Computed values

At the DFT-r2SCAN level, Mg3N2 in P63/mmc shows a shear modulus (Hill average) of 80.90 GPa, a Young's modulus (Hill average) of 198.0 GPa, an elastic constant C11 of 227.7 GPa, an elastic constant C12 of 96.85 GPa and an elastic constant C13 of 50.76 GPa.
According to PET-MAD-S 1.6 (machine-learned potential), Ti2Nb3Ru5 in P4/mmm has a shear modulus (Hill average) of 69.18 GPa, a Young's modulus (Hill average) of 183.7 GPa, an elastic constant C11 of 281.0 GPa, an elastic constant C12 of 104.8 GPa, an elastic constant C13 of 139.0 GPa and an elastic constant C33 of 270.9 GPa.
At the PET-OMat-S (machine-learned potential) level, Sr3PtIn3Sn2 in P-62m shows a shear modulus (Hill average) of 21.26 GPa, a Young's modulus (Hill average) of 54.70 GPa, an elastic constant C11 of 62.95 GPa, an elastic constant C12 of 29.14 GPa, an elastic constant C13 of 34.16 GPa and an elastic constant C33 of 64.45 GPa.
At the DFT-r2SCAN level, Ca4HgPb2 in R-3m shows a shear modulus (Hill average) of 24.58 GPa, a Young's modulus (Hill average) of 59.60 GPa, an elastic constant C11 of 67.76 GPa, an elastic constant C12 of 18.32 GPa, an elastic constant C13 of 18.19 GPa and an elastic constant C33 of 66.07 GPa.
According to MACE-MPA-0 (machine-learned potential), AuFeClBr3 in P1 (remark: doubtful: it relaxed to a cell whose proportions differ from the given one's by over 8%) has a shear modulus (Hill average) of 1.75 GPa, a Young's modulus (Hill average) of 3.94 GPa, a highest zone-centre vibration of the computed cell of 384.1 cm⁻¹, a Poisson's ratio (Hill average) of 0.125, a longitudinal speed of sound in a polycrystal of 1.071 km/s and a transverse speed of sound in a polycrystal of 0.701 km/s.
According to DFT-HSE06, SrAg4Zn in P-6m2 has a shear modulus (Hill average) of 25.41 GPa, a Young's modulus (Hill average) of 66.63 GPa, an elastic constant C11 of 88.18 GPa, an elastic constant C12 of 36.97 GPa, an elastic constant C13 of 42.06 GPa and an elastic constant C33 of 115.8 GPa.
At the PET-OMat-S (machine-learned potential) level, Mn5PtNi2 in I4/mmm shows a shear modulus (Hill average) of 82.69 GPa, a Young's modulus (Hill average) of 212.8 GPa, an elastic constant C11 of 215.9 GPa, an elastic constant C12 of 97.93 GPa, an elastic constant C13 of 155.3 GPa and an elastic constant C33 of 331.4 GPa.
At the SevenNet-l3i5 (machine-learned potential) level, RbLi2AsCl6 in R-3 shows a shear modulus (Hill average) of 6.46 GPa, a Young's modulus (Hill average) of 16.86 GPa, an elastic constant C11 of 30.49 GPa, an elastic constant C12 of 10.74 GPa, an elastic constant C13 of 7.30 GPa and an elastic constant C33 of 21.14 GPa.
According to MACE-MPA-0 (machine-learned potential), CaZnSi in P-6m2 has a shear modulus (Hill average) of 37.08 GPa, a Young's modulus (Hill average) of 90.48 GPa, an elastic constant C11 of 137.2 GPa, an elastic constant C12 of 34.84 GPa, an elastic constant C13 of 27.86 GPa and an elastic constant C33 of 63.74 GPa.
According to PET-OMat-S (machine-learned potential), RuCoNi2 in Imm2 has a shear modulus (Hill average) of 88.95 GPa, a Young's modulus (Hill average) of 233.1 GPa, a Poisson's ratio (Hill average) of 0.310, a longitudinal speed of sound in a polycrystal of 5.721 km/s, a transverse speed of sound in a polycrystal of 3.000 km/s and an elastic Debye temperature of 440.6 K.
According to MACE-MPA-0 (machine-learned potential), Au4Cu3Hg in I4/mmm has a shear modulus (Hill average) of 22.82 GPa, a Young's modulus (Hill average) of 64.23 GPa, an elastic constant C11 of 141.2 GPa, an elastic constant C12 of 99.99 GPa, an elastic constant C13 of 107.8 GPa and an elastic constant C33 of 129.5 GPa.
According to MACE-MPA-0 (machine-learned potential), LuGaO3 in Pm-3m has a shear modulus (Hill average) of 90.53 GPa, a Young's modulus (Hill average) of 235.4 GPa, an elastic constant C11 of 335.2 GPa, an elastic constant C12 of 126.5 GPa, an elastic constant C44 of 82.31 GPa and a Poisson's ratio (Hill average) of 0.300.
At the SevenNet-0+D3(BJ) (machine-learned potential) level, GaAl2Se3 in C2/m shows a shear modulus (Hill average) of 8.94 GPa, a Young's modulus (Hill average) of 23.61 GPa and a Poisson's ratio (Hill average) of 0.320.
At the DFT-r2SCAN level, Pd7Cd in Fm-3m shows a shear modulus (Hill average) of 46.06 GPa, a Young's modulus (Hill average) of 126.7 GPa, an elastic constant C11 of 203.8 GPa, an elastic constant C12 of 152.9 GPa, an elastic constant C44 of 68.54 GPa and a Poisson's ratio (Hill average) of 0.376.
According to MACE-MPA-0 (machine-learned potential), NbRuCo4 in F-43m has a shear modulus (Hill average) of 95.99 GPa, a Young's modulus (Hill average) of 252.8 GPa, an elastic constant C11 of 357.0 GPa, an elastic constant C12 of 166.4 GPa, an elastic constant C44 of 96.45 GPa and a Poisson's ratio (Hill average) of 0.317.
According to MACE-MPA-0 (machine-learned potential), Nb5Ni2 in I4/mmm has a shear modulus (Hill average) of 52.57 GPa, a Young's modulus (Hill average) of 143.7 GPa, an elastic constant C11 of 254.2 GPa, an elastic constant C12 of 147.4 GPa, an elastic constant C13 of 127.2 GPa and an elastic constant C33 of 303.9 GPa.